DFT results

Compound; Case; Theory; Remark; Decadic logarithm of the molecular desorption rate constant in s⁻¹ at 150 °C; Decadic logarithm of the molecular desorption rate constant in s⁻¹ at 250 °C; Decadic logarithm of the molecular desorption rate constant in s⁻¹ at 350 °C
methylated amorphous SiO₂ with 2.8 Si-CH₃/nm² and 1.4 OH/nm² (model of SiOCH); "bis(N,N'-diisopropylacetamidinato)cobalt adsorbed on a full inhibitor layer of (dimethylamino)trimethylsilane (bound by SiMe3(NMe2) + H* → SiC3H9* + C2H7N; 0.7 per nm²), 1.45 nm² periodic slab model"; transition-state theory on ωB97M-V//r2SCAN+rVV10; "not checked against measurements; one patch of a glass that a learned potential made; the slab may have a lower form; with estimated vibrations"; 9.5; 11.5; 12.9